Relaxed structures from a DFT study of Zn on Al's site near the interface of amorphous Al2O3 on amorphous InGa3Zn2O8

They can include metastable forms and reference structures, such as a clean host or a free molecule. Learned potentials proposed many of the starting structures, and made any amorphous part.

A periodic cell (Al51Ga30In10O158Zn21, charge -1), relaxed in HSE06:
270
Lattice="11 0 0 0 11 0 0 0 25.3497" pbc="T T T"
Ga 8.379 3.941 0.22
O 7.868 9.361 0.225
O 0.278 9.901 0.266
In 2.529 3.898 0.398
Zn 7.545 0.308 0.697
Zn 3.586 0.698 0.671
O 5.623 7.189 0.723
Ga 5.54 5.238 0.943
Ga 9.585 9.084 0.925
Ga 3.426 7.333 0.984
O 3.683 5.468 1.112
O 8.952 5.494 1.149
O 5.771 3.182 1.189
O 1.506 7.72 1.182
In 10.982 6.186 1.258
O 8.994 2.862 1.591
O 0.337 0.988 1.729
O 2.957 2.314 1.681
Zn 10.944 2.879 1.658
O 3.278 10.132 1.735
Zn 1.432 9.723 1.883
O 8.984 10.547 2.139
O 6.283 0.356 2.182
O 9.876 7.806 2.329
O 0.743 4.478 2.363
Ga 6.051 2.101 2.607
O 3.925 7.828 2.739
O 5.983 5.51 2.777
Zn 8.305 6.418 2.774
Ga 10.285 0.397 3.143
O 7.245 8.008 3.086
Zn 8.711 3.673 3.281
Ga 5.609 7.292 3.289
Ga 3.845 9.889 3.446
Ga 2.829 2.037 3.47
In 7.286 10.013 3.465
O 0.38 9.856 3.594
O 7.298 2.449 3.911
O 4.661 2.54 3.853
Zn 4.765 4.577 3.9
O 0.939 6.73 3.887
Ga 10.72 8.097 3.957
O 2.865 0.367 4.127
Ga 1.276 4.811 4.103
O 10.018 1.849 4.298
O 8.685 5.245 4.301
Zn 2.793 7.149 4.281
O 5.416 9.769 4.373
O 1.787 2.968 4.611
O 3.108 5.237 4.654
O 8.623 10.682 4.939
O 2.954 8.929 5
O 5.142 7.23 5.118
Zn 1.608 10.363 5.133
Ga 8.302 1.527 5.195
Ga 5.457 2.457 5.572
O 5.894 4.256 5.606
O 10.038 8.046 5.626
O 0.525 4.706 5.838
Ga 4.613 8.85 5.947
Zn 10.664 2.937 5.976
O 6.634 1.159 6.097
In 7.784 4.996 6.204
Zn 4.785 5.867 6.373
O 8.725 2.864 6.482
In 2.393 3.848 6.609
Zn 10.753 6.36 6.582
O 4.033 2.449 6.748
In 9.122 9.586 6.7
O 0.601 10.329 6.72
O 4.541 10.441 6.965
O 7.105 9.179 7.218
O 9.18 5.752 7.433
Ga 6.306 10.814 7.365
O 1.339 7.093 7.453
O 0.91 2.534 7.562
O 6.303 6.04 7.602
O 3.642 5.106 7.721
Zn 1.419 0.677 7.825
O 4.23 8.054 7.752
Ga 0.872 8.78 7.79
O 8.879 0.264 8.08
Ga 4.445 1.908 8.45
In 8.039 2.212 8.467
O 10.123 8.86 8.463
Ga 3.863 9.788 8.645
O 6.13 1.154 8.687
Zn 2.896 6.734 8.674
In 6.192 7.82 8.767
O 3.149 0.719 8.863
Ga 5.449 4.843 8.896
O 2.055 9.493 8.949
O 7.12 4.007 8.975
Zn 8.806 5.118 9.198
Ga 0.374 2.792 9.487
O 9.6 3.222 9.487
O 4.54 3.296 9.634
O 5.492 9.696 9.598
O 0.271 0.863 9.735
O 1.746 4.034 9.735
Ga 9.602 10.942 9.79
O 4.91 6.301 9.944
Ga 9.519 7.897 9.901
O 7.806 7.283 9.954
O 10.137 6.227 10.266
Zn 1.96 0.045 10.378
Zn 6.297 0.228 10.565
O 8.218 0.997 10.565
O 2.213 6.956 10.608
Ga 3.14 3.372 10.812
O 9.787 9.467 10.973
In 0.828 5.424 11.08
O 3.04 9.822 11.352
O 2.516 1.77 11.487
O 0.143 3.302 11.635
In 9.145 2.58 11.68
Zn 7.847 6.311 11.743
Ga 4.444 6.38 11.741
Ga 2.239 8.311 11.899
O 3.601 4.679 12.032
O 5.345 1.015 12.068
O 8.271 4.46 12.176
O 6.087 6.923 12.392
Zn 3.67 0.208 12.547
Ga 1.081 1.658 12.753
Ga 9.866 9.103 12.827
O 10.3 1.116 12.855
O 8.509 7.844 12.946
O 3.514 7.469 12.981
O 0.664 8.388 12.979
O 0.594 5.726 13.072
Ga 6.196 1.863 13.413
O 1.948 0.121 13.484
O 8.032 2.113 13.614
Ga 6.749 8.229 13.552
O 5.986 3.67 13.665
Zn 10.998 4.064 13.706
Zn 4.095 4.137 13.787
O 6.593 10.026 13.793
Al 7.799 4.104 13.855
O 1.428 2.86 14.044
Al 0.713 7.03 14.173
O 9.709 10.019 14.414
Ga 9.459 0.954 14.58
O 9.409 4.106 14.72
O 7.452 5.646 14.782
Al 3.728 7.492 14.827
O 4.216 5.71 15.033
O 5.536 1.36 15.121
O 5.777 7.629 15.102
O 3.357 9.311 15.065
Al 1.994 10.494 15.106
O 2.075 6.744 15.204
O 10.355 7.255 15.25
Al 6.502 10.844 15.319
O 3.338 3.437 15.537
Al 5.873 5.809 15.655
Al 8.821 6.425 15.673
Al 1.472 2.516 15.809
O 8.091 0.38 15.915
O 10.556 1.93 15.861
Al 2.566 5.12 15.891
Al 9.981 8.958 15.878
O 2.303 0.952 16.042
O 0.685 9.656 16.03
O 8.321 8.164 16.082
Al 4.832 2.698 16.177
O 0.9 4.269 16.182
Al 9.849 3.571 16.415
O 5.865 4.125 16.484
O 5.769 9.802 16.513
Al 6.646 8.214 16.728
Al 4.09 9.375 16.693
O 8.148 2.872 17.008
O 9.018 5.204 16.98
O 4.053 7.662 16.965
O 6.69 6.383 17.208
Al 7.367 4.425 17.386
Al 8.059 1.207 17.488
O 2.71 5.33 17.63
O 2.951 10.196 17.64
O 4.399 1.932 17.664
O 1.626 2.513 17.82
Al 1.19 9.622 17.762
Al 2.761 1.022 17.911
O 10.279 9.106 18.136
O 10.384 3.462 18.23
Al 1.24 4.348 18.193
Al 2.944 6.997 18.152
O 1.48 7.963 18.235
O 6.629 0.612 18.337
O 9.46 0.812 18.492
O 6.94 8.553 18.456
O 0.974 0.19 18.61
Al 0.026 1.809 18.566
O 0.193 5.746 18.577
Al 7.332 6.847 18.934
Al 9.549 5.072 18.961
Al 10.832 7.444 18.96
O 7.577 4.793 19.106
O 9.072 6.873 19.125
Al 5.226 1.55 19.213
Al 6.477 10.069 19.383
Al 9.559 10.245 19.351
O 3.499 0.925 19.669
O 4.829 9.36 19.668
O 3.556 6.828 19.781
O 1.947 4.264 20.026
O 6.042 2.92 20.131
O 6.054 6.461 20.11
O 8.058 10.071 20.23
O 0.559 1.883 20.282
Al 1.074 0.139 20.488
Al 6.232 4.714 20.521
O 5.824 0.475 20.631
O 2.196 9.736 20.605
O 9.867 4.704 20.686
O 0.281 7.494 20.679
Al 4.999 7.841 20.652
Al 3.866 10.467 20.677
Al 3.016 5.491 20.775
O 10.525 10.322 20.791
Al 1.401 3.059 21.21
O 4.446 4.609 21.376
Al 6.657 1.838 21.474
Al 0.14 5.823 21.524
Al 1.822 8.139 21.532
O 6.335 8.594 21.641
O 1.9 6.246 21.912
O 3.682 8.206 21.896
Al 7.7 9.572 21.893
O 8.332 2.35 21.979
O 7.267 4.883 22.037
Al 8.952 4.22 22.145
O 2.769 2.451 22.235
O 1.102 0.377 22.289
O 0.52 3.993 22.39
O 4.007 10.938 22.481
Al 4.212 3.395 22.643
Al 10.717 10.167 22.597
O 9.186 9.056 22.727
O 5.706 2.466 22.84
O 9.885 6.037 22.772
O 7.199 0.093 22.861
Al 2.57 0.831 23.034
O 0.898 8.81 23.04
Al 6.655 5.775 23.445
Al 8.518 1.354 23.459
O 5.086 6.4 23.45
Al 9.336 7.474 23.548
Al 4.296 7.92 23.489
Al 5.466 10.807 23.517
O 10.024 0.48 23.873
O 9.326 3.783 23.937
O 7.664 7.112 24.037
Al 0.091 3.983 24.057
O 5.457 9.153 24.159
O 4.102 3.487 24.405
O 2.961 8.026 24.639
O 2.154 0.575 24.691
Al 5.764 2.594 24.758
O 6.702 4.59 24.831
Al 1.125 8.388 24.782
O 5.168 0.869 24.893
O 7.582 1.91 24.863
O 0.968 5.156 25.022
O 10.341 7.705 24.995
O 0.559 2.605 25.062
Al 6.656 8.193 25.059
Al 0.439 0.761 25.209

A periodic cell (Al51Ga30In10O158Zn21, charge +1), relaxed in HSE06:
270
Lattice="11 0 0 0 11 0 0 0 25.3497" pbc="T T T"
Ga 8.363 3.932 0.221
O 7.869 9.371 0.211
O 0.269 9.901 0.27
In 2.52 3.907 0.419
Zn 7.542 0.311 0.698
Zn 3.583 0.687 0.674
O 5.595 7.202 0.662
Ga 5.537 5.248 0.94
Ga 9.581 9.083 0.922
Ga 3.441 7.345 0.974
O 3.684 5.476 1.114
O 8.951 5.488 1.131
O 5.791 3.19 1.199
In 10.98 6.191 1.231
O 1.513 7.72 1.164
O 8.982 2.855 1.596
O 0.343 0.992 1.737
O 2.97 2.307 1.67
Zn 10.928 2.878 1.662
O 3.283 10.119 1.734
Zn 1.439 9.698 1.879
O 8.982 10.54 2.141
O 6.285 0.348 2.189
O 0.762 4.478 2.324
O 9.879 7.795 2.318
Ga 6.054 2.092 2.609
O 3.942 7.825 2.74
O 5.997 5.526 2.765
Zn 8.305 6.41 2.758
Ga 10.291 0.383 3.134
O 7.252 8.008 3.072
Zn 8.681 3.666 3.276
Ga 5.622 7.298 3.31
Ga 3.861 9.879 3.442
Ga 2.834 2.018 3.452
In 7.297 10.009 3.47
O 0.379 9.839 3.586
O 4.661 2.541 3.848
O 7.29 2.431 3.938
Zn 4.793 4.575 3.888
O 0.96 6.729 3.866
Ga 10.72 8.077 3.95
O 2.883 0.357 4.131
Ga 1.273 4.823 4.061
O 10.013 1.832 4.289
O 8.699 5.236 4.295
Zn 2.814 7.133 4.276
O 5.427 9.754 4.385
O 1.767 2.956 4.571
O 3.117 5.208 4.648
O 2.965 8.911 5.002
O 8.631 10.664 4.96
O 5.15 7.213 5.129
Zn 1.61 10.329 5.098
Ga 8.318 1.51 5.215
Ga 5.486 2.447 5.55
O 5.921 4.247 5.602
O 10.064 8.025 5.632
O 0.543 4.707 5.807
Zn 10.702 2.93 5.863
Ga 4.616 8.84 5.946
O 6.649 1.151 6.109
In 7.83 4.969 6.2
Zn 4.842 5.847 6.389
O 8.764 2.841 6.513
In 2.458 3.872 6.491
Zn 10.78 6.346 6.593
O 4.046 2.426 6.724
In 9.141 9.566 6.71
O 0.654 10.303 6.722
O 4.546 10.427 6.988
O 7.124 9.171 7.253
Ga 6.319 10.807 7.354
O 0.966 2.502 7.462
O 9.23 5.686 7.459
O 1.372 7.062 7.483
O 6.352 5.986 7.621
Zn 1.549 0.652 7.717
O 3.665 5.069 7.716
O 4.269 8.03 7.742
Ga 0.911 8.758 7.793
O 8.899 0.254 8.098
Ga 4.447 1.904 8.431
O 10.155 8.803 8.439
In 8.051 2.201 8.502
Zn 2.948 6.71 8.645
O 6.121 1.137 8.688
Ga 3.894 9.748 8.655
In 6.223 7.793 8.759
O 3.143 0.727 8.88
Ga 5.473 4.808 8.917
O 2.096 9.445 8.978
O 7.142 3.973 9.08
Ga 0.374 2.738 9.227
Zn 8.803 5.142 9.236
O 9.668 3.227 9.598
O 4.495 3.279 9.641
O 0.258 0.882 9.733
O 5.483 9.646 9.652
Ga 9.588 10.951 9.82
O 1.612 3.942 9.882
O 4.921 6.291 9.908
O 7.856 7.182 9.915
Ga 9.56 7.853 9.88
Zn 1.921 0.04 10.337
O 10.223 6.215 10.319
O 8.193 1.029 10.546
Zn 6.276 0.223 10.55
O 2.351 6.925 10.701
Ga 3.107 3.314 10.835
O 9.751 9.433 10.941
In 0.881 5.421 11.187
O 2.941 9.888 11.427
O 2.447 1.781 11.609
In 9.169 2.595 11.677
Zn 7.76 6.306 11.725
Ga 4.309 6.449 11.658
Ga 2.213 8.345 11.941
O 5.307 1.037 12.039
O 3.537 4.69 12.006
O 0.162 3.23 12.201
O 8.289 4.477 12.182
O 5.995 6.922 12.365
Zn 3.611 0.296 12.552
O 10.158 0.822 12.684
Ga 0.872 1.535 12.757
Ga 9.813 9.073 12.788
O 8.449 7.822 12.926
O 3.497 7.533 13.022
O 0.612 8.381 12.971
O 0.76 5.707 13.189
Ga 6.172 1.854 13.378
Ga 6.692 8.222 13.518
O 1.939 0.257 13.603
O 8.01 2.06 13.552
O 6.023 3.663 13.665
Zn 4.223 4.274 13.706
Al 7.779 4.162 13.841
O 6.587 10.03 13.78
Zn 0.044 4.144 13.965
Al 0.722 7.084 14.217
Ga 9.187 0.742 14.362
O 9.632 9.915 14.421
O 0.472 2.165 14.767
O 9.33 4.122 14.776
O 7.409 5.686 14.781
Al 3.745 7.584 14.836
O 4.181 5.74 15.033
O 5.508 1.354 15.09
O 5.748 7.656 15.109
O 3.38 9.386 15.123
Al 2.012 10.549 15.191
O 2.085 6.9 15.269
O 10.341 7.238 15.282
Al 6.422 10.818 15.312
O 3.348 3.382 15.366
O 10.332 1.837 15.598
Al 5.842 5.855 15.674
Al 8.782 6.437 15.693
Al 2.57 5.256 15.845
O 8.011 0.368 15.901
O 1.033 4.3 15.888
Al 9.968 8.944 15.927
Al 1.795 2.629 15.979
O 0.662 9.713 16.048
O 2.4 0.985 16.143
Al 4.839 2.676 16.15
O 8.307 8.153 16.141
Al 9.621 3.565 16.443
O 5.805 4.146 16.467
O 5.756 9.8 16.546
Al 6.635 8.227 16.781
Al 4.088 9.38 16.777
O 8.04 2.85 17.037
O 8.932 5.199 17.008
O 4.062 7.661 16.994
O 6.643 6.384 17.24
Al 7.265 4.447 17.431
Al 7.977 1.161 17.501
O 2.682 5.335 17.604
O 4.399 1.969 17.674
O 2.913 10.182 17.688
O 1.65 2.603 17.823
Al 1.164 9.63 17.789
Al 2.783 1 17.983
O 10.377 3.436 18.108
O 10.273 9.12 18.133
Al 2.928 7.009 18.162
O 1.453 7.956 18.229
Al 1.288 4.393 18.32
O 6.588 0.578 18.378
O 9.463 0.826 18.416
O 0.157 5.73 18.533
O 6.927 8.547 18.509
O 0.976 0.248 18.599
Al 0.006 1.827 18.598
Al 9.505 5.092 18.965
Al 7.31 6.853 18.985
Al 10.818 7.44 18.966
O 7.552 4.798 19.134
O 9.059 6.88 19.132
Al 5.23 1.544 19.234
Al 9.562 10.279 19.339
Al 6.446 10.014 19.517
O 4.742 9.366 19.6
O 3.48 0.947 19.692
O 3.533 6.816 19.783
O 6.047 2.902 20.15
O 1.942 4.298 20.066
O 6.024 6.452 20.142
O 8.086 10.181 20.231
O 0.556 1.929 20.278
Al 1.079 0.169 20.499
Al 6.206 4.699 20.561
Al 4.964 7.857 20.607
O 2.172 9.753 20.596
O 5.772 0.458 20.66
O 9.881 4.684 20.661
O 0.287 7.474 20.672
Al 3.855 10.465 20.696
Al 3.027 5.518 20.838
O 10.537 10.347 20.773
Al 1.399 3.071 21.253
O 4.436 4.589 21.388
O 6.356 8.738 21.414
Al 6.662 1.808 21.502
Al 0.143 5.82 21.549
Al 1.809 8.163 21.538
O 3.686 8.246 21.872
Al 7.729 9.638 21.883
O 8.338 2.365 21.967
O 7.265 4.881 22.041
O 1.9 6.275 21.951
Al 8.95 4.226 22.139
O 1.091 0.421 22.282
O 2.761 2.464 22.257
O 0.51 4.021 22.398
O 3.984 10.948 22.492
Al 10.713 10.197 22.598
Al 4.214 3.387 22.67
O 9.848 6.036 22.748
O 9.188 9.073 22.709
O 7.2 0.143 22.842
O 5.701 2.453 22.854
O 0.895 8.84 23.03
Al 2.559 0.84 23.054
Al 6.65 5.781 23.442
O 5.091 6.428 23.354
Al 8.543 1.413 23.472
Al 9.329 7.484 23.533
Al 4.285 7.933 23.474
Al 5.462 10.84 23.506
O 10.025 0.495 23.871
O 9.321 3.757 23.931
O 7.651 7.138 24
Al 0.085 3.972 24.072
O 5.494 9.158 24.07
O 4.104 3.49 24.424
O 2.964 8.047 24.626
O 2.145 0.56 24.701
Al 5.758 2.594 24.777
O 6.692 4.609 24.829
Al 1.125 8.401 24.774
O 5.172 0.864 24.906
O 7.579 1.927 24.871
O 0.967 5.159 25.005
O 10.341 7.709 24.973
Al 6.656 8.213 25.036
O 0.56 2.6 25.067
Al 0.437 0.759 25.226
